intermetallic HfTiGa₄ (space group No. 119), Ga_Ti⁰, relative to the pure elements, supercell of 24 atoms | GGA-PBE | energy of formation 1.87 eV
ordered K0.5Rb0.5Au (space group Fm-3m, no. 225), neutral Rb-on-K antisite defect, 32-atom host supercell, chemical potentials taken from the elemental phases | SevenNet-l3i5 (machine-learned potential) | energy of formation 0.03 eV
TiCrN<sub>2</sub> (space group P4/mmm), neutral N self-interstitial (N<sub>i</sub>), 32-atom cell, chemical potentials of the pure elements | PET-OMat-S (machine-learned potential) | energy of formation 2.27 eV
Ga7As3Sb4 (space group P1), neutral As-on-Ga antisite (site 1 of 7), 28-atom cell, from the pure elements | r²SCAN | energy of formation 1.82 eV
PtPd<sub>5</sub>Si<sub>3</sub> (space group Cm), neutral Si-on-Pd antisite (Si<sub>Pd</sub>) (site 2 of 3), 27-atom cell, chemical potentials of the pure elements | RPBE (remark: doubtful: it includes the strain energy of another functional's geometry) | energy of formation 2.63 eV
SnPtSe<sub>4</sub>, neutral vacant Sn site (Va<sub>Sn</sub>) in a sheet, -2% equibiaxial in-plane strain on a 36-atom cell, with the pure elements as reservoirs | r²SCAN+rVV10 (remark: doubtful: it includes the strain energy of another functional's geometry) | energy of formation 4.59 eV
MgZn3O4 (space group Pm-3m), neutral Mg-on-Zn antisite, 32-atom cell, from the pure elements | MACE-MPA-0 (machine-learned potential) | energy of formation -2.78 eV
In₄TeSeS₂ (space group No. 156), V_Te⁰, relative to the pure elements, supercell of 32 atoms | MACE-MPA-0+D3(BJ) (machine-learned potential) | energy of formation 1.34 eV
monoclinic HfO2 (space group P21/c), neutral O vacancy (4-fold site), 24-atom cell, Hf-rich | rVV10 (remark: doubtful: it includes the strain energy of another functional's geometry) | energy of formation 1.04 eV
Hf<sub>3</sub>ZnN (space group Cmcm), neutral Zn self-interstitial (Zn<sub>i</sub>), 30-atom cell, chemical potentials of the pure elements | LDA (remark: doubtful: it includes the strain energy of another functional's geometry) | energy of formation 2.16 eV
Si<sub>2</sub>GeSn (space group P-4m2), neutral vacant Si site (Va<sub>Si</sub>), +2% biaxial (001) strain, 32-atom supercell, elemental reference states | GGA-PBEsol | energy of formation 1.97 eV
Al2NP (space group R3m), neutral N interstitial, 28-atom cell, from the pure elements | GGA-PBEsol | energy of formation 0.89 eV
Mg<sub>4</sub>P<sub>2</sub>Se (space group P4/mmm), neutral vacant Mg site (Va<sub>Mg</sub>) (next to 2 P and 2 Se), 28-atom cell, chemical potentials of the pure elements | PET-OMAD-S (machine-learned potential) | energy of formation 1.93 eV
ScCuOTe (space group Pmm2), neutral Cu self-interstitial (Cu<sub>i</sub>), 32-atom cell, chemical potentials of the pure elements | PET-OMat-S (machine-learned potential) | energy of formation 0.82 eV
In<sub>4</sub>Al<sub>2</sub>As<sub>3</sub>Sb<sub>3</sub> (space group P1), neutral vacant Al site (Va<sub>Al</sub>) (next to 3 As and 1 Sb), 24-atom cell, chemical potentials of the pure elements | LDA (remark: doubtful: it includes the strain energy of another functional's geometry) | energy of formation 3.03 eV
HgZn3S4 (space group P-4m2), neutral Hg-on-Zn antisite (site 1 of 2), under +1.2% of biaxial strain in the (001) plane (on the ordered crystal's own axes), 32-atom cell, from the pure elements | GGA-PBEsol | energy of formation 1.34 eV